First-principles data

[PET-MAD-S 1.6 (machine-learned potential)] BaAgN (No. 15), -1.2% [010] uniaxial strain: energy relative to the unstrained cell = 0.657 meV/atom, uniaxial stress, positive in tension = -0.731 GPa
[DFT (PBEsol)] Zr5NiZn4 (No. 123), +1.6% (001) biaxial strain, out-of-plane dimension fixed: energy relative to the unstrained cell = 6.586 meV/atom, mean in-plane stress, positive in tension = 3.834 GPa
[PET-OMat-S+D3(BJ) (machine-learned potential)] KPF6 (No. 148), [0001]–[11-20] shear strain: +1.8%: energy relative to the unstrained cell = 0.095 meV/atom, shear stress = 0.137 GPa
[MACE-MPA-0 (machine-learned potential)] V2CO (P63/mmc), +1.2% shear strain between [0001] and [1-100]: energy relative to the unstrained cell = 0.010 meV/atom, shear stress = 0.041 GPa
[r2SCAN+rVV10] GeAs2Te4 (No. 166), (0001) in-plane biaxial strain of -1%: energy relative to the unstrained cell = 1.756 meV/atom, mean in-plane stress, positive in tension = -1.010 GPa
[CHGNet 0.3.0 (machine-learned potential)] CuAuBi2Te6 (No. 8), +2.4% [001] uniaxial strain (remark: doubtful: it relaxed to a cell whose proportions differ from the given one's by over 8%): energy relative to the unstrained cell = 0.555 meV/atom, uniaxial stress, positive in tension = 0.188 GPa
[DFT (PBEsol)] Te (No. 152), [11-20]–[1-100] shear strain: +5.4%: energy relative to the unstrained cell = 5.922 meV/atom, shear stress = 1.090 GPa
[PET-MAD-S 1.6 (machine-learned potential)] hexagonal WSi2, -1.6% [1-100] uniaxial strain: energy relative to the unstrained cell = 4.265 meV/atom, uniaxial stress, positive in tension = -6.638 GPa
[PET-OMat-S (machine-learned potential)] BaCu3O4 (No. 65), -0.75% [100] uniaxial strain: energy relative to the unstrained cell = 0.511 meV/atom, uniaxial stress, positive in tension = -1.401 GPa
[MACE-MPA-0 (machine-learned potential)] Fe4TiSi3 (No. 123), (001) in-plane biaxial strain of -1%: energy relative to the unstrained cell = 3.203 meV/atom, mean in-plane stress, positive in tension = -4.779 GPa
[rigid-ion Morse (force field)] rutile SnO2, (100) in-plane biaxial strain of -0.75%: energy relative to the unstrained cell = 1.377 meV/atom, mean in-plane stress, positive in tension = -2.475 GPa
[vdW-DF2] Cu2CdGeTe4 (No. 82), (001) in-plane biaxial strain of -3%: energy relative to the unstrained cell = 8.399 meV/atom, mean in-plane stress, positive in tension = -1.412 GPa
[PET-MAD-S 1.6 (machine-learned potential)] LiO3 (Imm2), +3.6% shear strain between [010] and [100]: energy relative to the unstrained cell = 0.933 meV/atom, shear stress = 0.892 GPa
[PET-MAD-S 1.6 (machine-learned potential)] Ti5Te4 (No. 87), -3% [110] uniaxial strain: energy relative to the unstrained cell = 6.827 meV/atom, uniaxial stress, positive in tension = -3.323 GPa
[SevenNet-l3i5 (machine-learned potential)] Cr8Co (No. 139), -2.4% [100] uniaxial strain: energy relative to the unstrained cell = 2.884 meV/atom, uniaxial stress, positive in tension = -3.424 GPa
[PET-OMat-S+D3(BJ) (machine-learned potential)] ordered Sr0.5Ca0.5O (No. 166), (0001) in-plane biaxial strain of +2%: energy relative to the unstrained cell = 7.507 meV/atom, mean in-plane stress, positive in tension = 3.814 GPa